Calculations on Cu2Br3Cl (C2/m) with HSE06 yield a computed least direct gap of 2.14 eV.
With HSE06, we obtain for Ba₂Co(SeO₃)₂Cl₂ (Pnnm) a computed least direct gap of 4.88 eV.
With r2SCAN+U, we obtain for Ba₂MnPuO₆ (Fm-3m) a computed least direct gap of 0.44 eV and a computed band gap with spin-orbit coupling of 0.42 eV.
Calculations on RbHgPuSe₃ (Cmcm) with HSE06 yield a computed least direct gap of 1.70 eV.
Calculations on CsCuGaF₆ (Imma) with r2SCAN+U yield a computed least direct gap of 3.00 eV.
With HSE06, we obtain for CePu₂Br₈ (Cm) a computed least direct gap of 0.14 eV.
Calculations on RbLuHgS3 (Cmcm) with r2SCAN+rVV10 yield a computed least direct gap of 2.32 eV and a computed band gap with spin-orbit coupling of 2.30 eV.
Calculations on CuCrTiS₄ (P2/m) with HSE06 yield a computed least direct gap of 0.46 eV.